Computed values

rhombohedral CdCN₂ (space group R3̄m) by DD-r2SCANH with spin-orbit coupling → theoretical band-gap energy 4.53 eV